[r2SCAN + T-matrix and Boltzmann transport] ZnTe, nitrogen atom occupying a tellurium lattice site, defects of charge -1 at 1 × 10²⁰ cm⁻³, no scattering by free electrons or holes (remark: this method missed its lab check on dopants that give free carriers; the defect's scattering is probably a little low): κ_L (300 K, boundary MFP 20 nm) = 2.34 W/m-K, κ_L (300 K, boundary MFP 100 nm) = 4.60 W/m-K, κ_L (300 K, boundary MFP 1000 nm) = 8.86 W/m-K
[RPBE on r2SCAN geometries] IrO2 (space group No. 136), bismuth atom occupying an iridium lattice site, rich limits from the elemental reference phases or the onset of spontaneous vacancy formation, neglecting secondary compound phases (remark: not checked against measurements): Bi impurity formation energy in the Ir-rich limit, referenced to bulk Bi = 0.63 eV, Bi impurity formation energy in the O-rich limit, referenced to bulk Bi = -1.20 eV
[HSE06 (partly with r2SCAN force constants) + T-matrix and Boltzmann transport] β-Ga2O3, sodium atom occupying a gallium lattice site, 1 × 10²⁰ charge-neutral defects per cm³ on octahedral gallium sites (remark: the same calculation in r2SCAN missed its lab check; rough, as an atom is too loosely held to be harmonic): ⟨τ_ph-def⁻¹⟩ at 1.5 THz (IFC perturbation only) = 210 ns⁻¹, ⟨τ_ph-def⁻¹⟩ at 2 THz (IFC perturbation only) = 57 ns⁻¹, ⟨τ_ph-def⁻¹⟩ at 3 THz (IFC perturbation only) = 140 ns⁻¹, ⟨τ_ph-def⁻¹⟩ at 4 THz (IFC perturbation only) = 130 ns⁻¹, ⟨τ_ph-def⁻¹⟩ at 6 THz (IFC perturbation only) = 130 ns⁻¹
[DFT-r2SCAN] OsAl (space group Pm-3m), Ag migration by the vacancy mechanism, on Os's site, paired with a vacancy of Os (remark: not checked against measurements): impurity–vacancy binding energy (positive if attractive) = 0.29 eV
[collision-limit rate theory on r2SCAN-D4//ωB97X-D3(BJ)] Ta(CH3O)2F3 + CH3OH → Ta(CH3O)3F2 + HF (gas-phase protonolysis) (remark: the same calculation in ωB97M-V missed its lab check on rates; no saddle was found, and the real rate may be far lower): log10 rate constant (upper bound, cm3 molecule-1 s-1, 100 °C, high-P limit) = -14.5, log10 rate constant (upper bound, cm3 molecule-1 s-1, 200 °C, high-P limit) = -13.7, log10 rate constant (upper bound, cm3 molecule-1 s-1, 300 °C, high-P limit) = -13.1, log10 rate constant (upper bound, cm3 molecule-1 s-1, 400 °C, high-P limit) = -12.7
[r2SCAN ΔSCF on HSE06 geometries] pseudomorphic Si0.5Ge0.5 on Si(001), Ge atom (bonded to 1 Si at 2.41 Å and 2 Ge at 2.46 to 2.52 Å; 2.1 Å from the defect's centre; 6.2 Å into the Si0.5Ge0.5 from the interface) at a Si vacancy (charge -1; spin moment 1 μB; 4.9 Å into the Si0.5Ge0.5 from the interface) in a stack (remark: atoms' shifts narrowly missed their lab check; one small model of the interface; the mean of any spin-split line): E_B(Ge 2p, with defect) − E_B(Ge 2p, same atom without defect) = -0.75 eV
[PBEsol ΔSCF on r2SCAN+rVV10 geometries] bare, distorted (100) surface of cubic TaN, surface Ta atom (bonded to H and 5 N; 0.5 Å below the adsorbate-free surface's top heavy atom) beside reacted HI (split into I (on Ta) and H (on Ta)), θ = 0.65 nm⁻² (remark: its lab check passed, but had no case like this; the thin slab distorts; the surface is metastable, as it has a lower form; the slab is probably too thin, so it may be 0.4 eV off; its calibration, in a metal, may not carry over; other products may be lower): Ta 4f7/2 core-level binding energy relative to E_F (calibrated against one experimental peak) = 23.59 eV
[DFT (LDA)] Hf0.5Zr0.5O2 with the monoclinic P21/c structure and dual cation substitution by Ge (6.25%) and Ce (6.25%), zero stress, one Hf14Zr14Ge2Ce2O64 special quasirandom structure (SQS) (remark: not checked against measurements): ε_∞ (mean) = 5.25
[r2SCAN+rVV10 with HSE06 band edges] ordered Mg0.75Cd0.25Te (space group No. 215), tungsten atom occupying a magnesium lattice site, chemically ordered alloy, growth conditions giving the lowest formation energy, Δμ(W) = 0 eV, Δμ(Mg) = -1.89 eV with respect to elemental W and Mg (remark: not checked against measurements): E_form at the VBM (q = +2) = 1.19 eV, E_form at the VBM (q = +1) = 2.25 eV, E_form at the VBM (q = 0) = 4.37 eV, E_form at the VBM (q = -1) = 6.43 eV, energy of defect formation with the Fermi level at the gap centre = 3.63 eV
[r2SCAN+rVV10] planar-constrained layered hexagonal phase of Al0.75Sc0.25N with 4.17% of the cations replaced by Ca and 4.17% of the anions by O, zero stress, one Al34Sc12Ca2N46O2 special quasirandom structure (SQS): N effective coordination number = 4.4, mean bond length around N = 2.001 Å, O effective coordination number = 2.6, mean bond length around O = 1.890 Å
[r2SCAN+rVV10 with HSE06 band edges] zinc-blende CdTe (space group F-43m), interstitial P (remark: a lower state may be missing; a charge may not be stable): q_max (stable charge states) = 2 e
[DFT-r2SCAN] P at a Ru site of the [-111] Σ7 (321) symmetric tilt grain boundary in RuAl with the CsCl structure, Ru substitutional site, 1.2 Å off the boundary plane, 1 solute/1.00 nm² (remark: not checked against measurements): energy change on moving the solute from a substitutional site in bulk RuAl to the segregation site = -1.10 eV
[DFT-PBEsol] Sigma 3 (111)[1-10] symmetric tilt GB in fcc gold, 0 K tensile test normal to the GB at fixed cross section, bicrystal model with 12 sites, 2.9 Å smallest width and 14 Å GB spacing, plane waves up to 450 eV, elongation relative to the clean bicrystal, tension positive: normal traction at 13.5% strain = 12.4 GPa, normal traction at 15% strain = 13.2 GPa
[HSE06+D3(BJ)] O vacancy near the interface of an amorphous HfO2 layer on a WS2 monolayer, layer: amorphous HfO2, distance from interface 2: 5.1 Å, bonded atoms: 3 Hf (remark: one site in one model; one charge is only metastable; this method missed its lab check): defect level (+1/0) above the valence band edge of monolayer WS2 = 2.35 eV, (+1/0) defect level below E_C of 1L WS2 = -0.28 eV, E_t − E_v (+1/0), a-HfO2 = 3.66 eV, (+1/0) charge transition level below the CBM of amorphous HfO2 = 1.89 eV
[G0W0@r2SCAN + r2SCAN relaxation energies] ordered In0.25Al0.75P (space group No. 215), rhodium atom occupying an aluminum lattice site, chemically ordered alloy (remark: less sure for a partly filled d or f shell; a charge may not be stable; the host's gap may be too narrow; not converged with the cell's size; not checked against measurements): (+2/+1) charge transition level above the VBM = 0.24 eV
[DD-r2SCAN] monoclinic HfO2 (space group P21/c), Ca on Hf's site next to a vacancy of O, on the O site with 3 Hf neighbours at a mean 2.08 Å, net spin 1 μB at charge +1 and 0 μB at charge 0 (remark: one charge is never the lowest (negative U); the host also self-traps holes; from an extrapolated curve; such barriers missed their lab check, and real ones can be far lower): classical h⁺ capture barrier (CCD curve crossing, q_initial = 0) = 0.01 eV, Marcus-theory energy barrier to hole capture, initial charge 0 = 0.02 eV